DFT results

We ran HSE03 on the (010) surface of Ga2Al3As5 (Cm) (4.0 Å film) and found that its conduction band minimum below the vacuum level is 3.55 eV.
We ran hybrid DFT (HSE06) on Al3CoNi3(100) (Imm2, orthorhombic) (6.6 Å film) (remark: doubtful: the cells may be in different spin or electronic states, so their differences needn't come from the stated change) and found that its electron work function is 4.10 eV.
We ran r2SCAN+rVV10 on a neutral C interstitial in K2FeC4O4 (Fddd) (44-atom cell, from the pure elements) and found that its defect formation energy is 2.70 eV.
We ran hybrid DFT (HSE06) on mercury replacing indium in InLaZn (P63mc, hexagonal) (1 in 8) (remark: doubtful: it includes the strain energy of another functional's geometry) and found that its ΔE_sub is 0.44 eV.
We ran DFT (r2SCAN) on phosphorus replacing selenium in stannite Ag2CdSe4Sn (1 in 20) and found that its net μ_spin per cell is 1 Bohr magnetons and its largest atomic spin magnetic moment is 0.280 Bohr magnetons.
We ran SevenNet-l3i5 (machine-learned potential) on GaNZr2 (R3m, rhombohedral) and found that its volume per atom is 16.2 Å^3/atom.
We ran hybrid DFT (HSE06) on Ti3AgS6 (R-3) and found that its theoretical band-gap energy is 0.00 eV.
We ran PET-OMat-S (machine-learned potential) on MnCo4Ni4 (I4/mmm) and found that its elastic constant C44 is 126.7 GPa, its ν_H is 0.274, its v_L (polycrystal) is 5.652 km s⁻¹, its transverse sound velocity v_t of the polycrystalline aggregate is 3.155 km s⁻¹ and its θ_D^el is 469.8 K.
We ran MS-B86bl on FeLiO6Pb2 (R3, rhombohedral) (remark: doubtful: the cell isn't fully relaxed) and found that its magnetic moment per atom is 0.12 μB/atom.
When O substituting for N in Cr3PtN (R-3m) (1 in 7) is calculated with DFT-PBEsol (remark: doubtful), the ΔE_sub is -0.80 eV.
When a neutral Nb vacancy (site 3 of 3) in Nb3MoS7Se (R3m) (36-atom cell, from the pure elements) is calculated with MACE-MPA-0 (machine-learned potential) (remark: doubtful: it includes the strain energy of another functional's geometry), the defect formation energy is 5.55 eV.
We ran hybrid DFT (HSE06) on GaO2Pd(11-20) (R-3m, rhombohedral) (8.8 Å film) (remark: doubtful: it includes the strain energy of another functional's geometry) and found that its E_surf is 1.26 J/m2.
When iron replacing silicon in wurtzite-derived zinc silicon nitride (25% Fe) is calculated with HLE16, the net μ_spin per cell is 4 Bohr magnetons and the largest atomic spin magnetic moment is 3.524 Bohr magnetons.
When hafnium replacing zirconium in InPd6Zr (P4/mmm, tetragonal) (1 in 4) is calculated with r2SCAN-L (remark: doubtful: it includes the strain energy of another functional's geometry), the ΔE_sub is -0.17 eV.
When S8Se2TaW4 (Cm, monoclinic) is calculated with HISS, the theoretical band-gap energy is 0.00 eV.
When Au4CuGa2(110) (Pbam, orthorhombic) (10.9 Å film) is calculated with SevenNet-l3i5 (machine-learned potential), the E_surf is 0.64 J/m2.
We ran PBEsol+DMFT on Ag3Al3MoTi (Pmmm, orthorhombic) and found that its largest persistent d-electron local moment in the paramagnet is 0.386 Bohr magnetons, its largest unscreened (instantaneous) d-shell local moment is 1.843 Bohr magnetons and its QP mass enhancement is 1.243.
We ran DFT (r2SCAN) on a neutral platinum antisite on the lanthanum site (next to 2 Pt and 2 Ru) in La8Pt2Ru3 (P-1, triclinic) (26-atom cell) and found that its maximum host-atom displacement Δr_max is 1.649 Å.
We ran DFT (r2SCAN) on bismuth replacing sulfur (site 8 of 8) in MgS4Zn3 (P3m1, trigonal) (4.17% Bi) and found that its net μ_spin per cell is 1 Bohr magnetons and its largest atomic spin magnetic moment is 0.233 Bohr magnetons.
When the (100) surface of LiCdPSe4 (I-4) (12.4 Å film) is calculated with DFT (r2SCAN), the conduction band minimum below the vacuum level is 3.87 eV.
We ran DFT (r2SCAN) on Ge2NpPd2(100) (I4/mmm, tetragonal) (4.1 Å film) and found that its D(E) averaged from about 0.2 eV below to about 0.2 eV above E_F is 0.645 states/eV per atom, its DOS spin polarization near E_F is 7.61 % and its largest atomic spin magnetic moment is 3.980 Bohr magnetons.
We ran BLYP on a (0001) film of Ge3N4 (about 8 Å thick, with Sb for the outermost N) and found that its conduction band minimum below the vacuum level is 4.20 eV.
We ran r2SCAN+SOC on the (100) surface of SrPdAuSn2 (P4/nmm) (7.0 Å film) and found that its electron work function is 3.82 eV.
When a neutral barium vacancy (site 4 of 4) in Ba7OSb4 (C2/m, monoclinic) (36-atom cell, from the pure elements) is calculated with PET-OMat-S (machine-learned potential), the defect formation energy is 2.16 eV.
We ran DFT (LDA) on a thin (10-10)-oriented layer of CN2Nb6 (about 9 Å thick (on the ordered crystal's own axes)) and found that its electron work function is 3.86 eV.
We ran hybrid DFT (HSE06) on MgS2Zn(11-20) (P3m1, trigonal) (7.8 Å film) and found that its conduction band minimum below the vacuum level is 2.92 eV.
We ran r2SCAN+D4 on oxygen replacing hydrogen (site 1 of 3) in FrH5Rb4 (Immm, orthorhombic) (1 in 15) and found that its net μ_spin per cell is 1 Bohr magnetons and its largest atomic spin magnetic moment is 0.831 Bohr magnetons.
When Zr4SnSe10 (C2/m) is calculated with r2SCAN+D3(BJ), the theoretical band-gap energy is 0.40 eV.
We ran mBEEF on CsRbSe4Y2(11-20) (P-6m2, hexagonal) (10.4 Å film) and found that its ionization potential is 4.40 eV.
When Zr6Sn2Ge (P-62m) is calculated with WC, the D(E) averaged from about 0.4 eV below to about 0.4 eV above E_F is 0.673 states/eV per atom.
When antimony replacing tellurium in Mo2S5TeW (P3m1, trigonal) (1 in 7) is calculated with DFT (LDA) (remark: doubtful), the net μ_spin per cell is 0.384 Bohr magnetons and the largest atomic spin magnetic moment is 0.041 Bohr magnetons.
When BaGeIr (P213, cubic) is calculated with DFT-PBEsol, the bulk elastic modulus is 76 GPa.